Calculated properties

Crystal & Symmetry & System & Theory & Remark & Result \\
\hline
interstitial Ir in amorphous Sc$_{2}$O$_{3}$ & - & for q = +2, averaged over cells with only the lowest-energy site of each counted & DFT-r2SCAN & a learned potential made the glass & Bader charge of Ir 0.82 e; net spin moment 1 μB \\
an extra Ir atom in amorphous TiSi2O6 & - & charge +3, mean over cells' lowest sites & DFT-r2SCAN & a learned potential made the glass & Bader charge of Ir 1.42 e; net spin moment 0.0 μB \\
TaSi$_{2}$ & No. 180 & Ir atom occupying a Si lattice site (IrSi) & DFT-r2SCAN & - & Bader charge of Ir -1.43 e; magnetic moment of Ir 0 μB; relaxation volume 5.1 Å³; shortest Ir-Si distance 2.50 Å; shortest Ir-Ta distance 2.68 Å \\
an extra Ir atom in amorphous AlN & - & charge +1, mean over cells' lowest sites & DFT-r2SCAN & a learned potential made the glass & Bader charge of Ir -0.39 e; net spin moment 0.7 μB \\
MoSi$_{2}$ & No. 139 & vacancy-mediated Ir diffusion, initial configuration Ir on Si site plus V(Si), ground-state pair has Ir shifted to the Mo site & DFT-r2SCAN & - & Bader charge of Ir (at the transition state) -1.08 e; magnetic moment of Ir (at the transition state) 0 μB; relaxation volume (at the transition state) 3.7 Å³; shortest Ir-Si distance (at the transition state) 2.49 Å; shortest Ir-Mo distance (at the transition state) 2.50 Å \\
HfC & Fm-3m & Ir migration by the vacancy mechanism, on Hf's site, paired with a vacancy of Hf & DFT-r2SCAN & - & Bader charge of Ir (in the lowest state) -0.08 e; magnetic moment of Ir (in the lowest state) 0 μB; relaxation volume (in the lowest state) -4.0 Å³; shortest Ir-C distance (in the lowest state) 2.27 Å \\
one additional Ir atom in an H-free amorphous SiOC network with 9% C & - & defect charge 0, ensemble average over cells & DFT-r2SCAN & the glass is a bond-switching model & Bader charge of Ir (at the start of migration) -0.60 e; net spin moment (at the start of migration) 1 μB; distance from Ir to its nearest atom (at the start of migration) 1.96 Å; strain energy of the glass (at the start of migration) 4.58 eV \\